Computed values

We ran GGA-PBEsol on O at the Mo(110)/N-terminated wurtzite AlN(000-1) coincidence interface (one solute atom per 0.84 nm², matched at 6:5 surface cells, rotated by 19.5°, AlN strained by 1.4% and -0.6%) (remark: not checked against measurements; an idealized interface, with no sites tried inside the AlN; a lower, rearranged form isn't counted) and found that its min E_seg vs. interstitial solute in bulk Mo (E_seg < 0: segregation favored) is -2.02 eV.
We ran RPBE-D3//r2SCAN+rVV10 on pyridine adsorbed on bare Cu2O(111) (coverage 0.81 per nm², intact) and found that its adsorption energy (negative if bound) is -1.78 eV.
We ran PBE0-D3(BJ)//ωB97X-D3(BJ) on gaseous WO2Me (name: methyldioxotungsten) (remark: not checked against measurements) and found that its vertical ionisation energy (VIE) is 9.16 eV, its IE_ad is 8.61 eV, its electron affinity (vertical) is 1.62 eV, its electron affinity (adiabatic) is 1.79 eV and its anion vertical detachment energy is 2.08 eV.
When an O atom (bonded to 1 In and 2 Zn; 3.67 Å from the defect) at interstitial H (charge -1; as a hydroxyl; nearest metals Zn at 2.4 Å, Zn at 2.5 Å, In at 2.6 Å, Zn at 2.7 Å and In at 2.9 Å) in amorphous indium-zinc oxide (1:5 In:Zn) is calculated with HSE06 on r2SCAN geometries (remark: such values missed their lab check; a learned potential made the glass; it may ionize in a larger cell; metals trap two of the electrons, and in HSE06 such forms are almost never as stable as charge +1), the ¹⁷O C_Q is 3.93 MHz.